According to TM, NbV2S3 in R32 has a DOS near EF (about ±0.4 eV) of 0.753 states/eV per atom and a formation energy referenced to the P-6m2 phases of NbS and VS of 23.22 meV/atom.

At the r²SCAN+rVV10 level, Ti4SSe7 in P3m1 shows a DOS near EF (about ±0.4 eV) of 0.302 states/eV per atom.

At the GGA-PBEsol level, Fe2Sb in P4/nmm, #129 shows a DOS near EF (about ±0.4 eV) of 0.890 states/eV per atom, a degree of spin polarisation around EF of -25.40 %, a maximum phonon frequency at Γ (simulation cell) of 286.8 1/cm and a largest local spin magnetic moment μ_spin of 2.372 μB.

According to r²SCAN+rVV10, W4CuAgAl6 in C2/m has a DOS near EF (about ±0.4 eV) of 0.476 states/eV per atom.

At the r²SCAN level, Y6LuScO2 in Fm-3m, #225 shows a DOS near EF (about ±0.4 eV) of 1.135 states/eV per atom, a maximum phonon frequency at Γ (simulation cell) of 291.2 1/cm and a formation energy referenced to the Pm-3m phases of Y3ScO and Y3LuO of 1.254 meV/atom.

At the HSE06 level, Y2NO in C2/m, #12 shows a DOS near EF (about ±0.4 eV) of 0.221 states/eV per atom.

According to GGA-PBEsol, Fe3Co2Pd in P2/m, #10 has a DOS near EF (about ±0.4 eV) of 0.956 states/eV per atom, a degree of spin polarisation around EF of -61.07 %, a maximum phonon frequency at Γ (simulation cell) of 303.6 1/cm and a largest local spin magnetic moment μ_spin of 2.827 μB.

At the HSE12s level, IrCoGe4 in P4/mmm, #123 shows a DOS near EF (about ±0.4 eV) of 0.264 states/eV per atom.

At the optB88-vdW level, Hf3STe5 in R3, #146 shows a DOS near EF (about ±0.4 eV) of 0.236 states/eV per atom.

At the r²SCAN+rVV10 level, MnFeNi10 in C2/m, #12 shows a DOS near EF (about ±0.4 eV) of 0.731 states/eV per atom, a degree of spin polarisation around EF of -60.34 % and a largest local spin magnetic moment μ_spin of 3.573 μB.

According to AM05, NbW3Si8 in Pmmm has a DOS near EF (about ±0.4 eV) of 0.220 states/eV per atom.

According to LDA, CaMg2Zn3 in P4/mmm has a DOS near EF (about ±0.4 eV) of 0.397 states/eV per atom.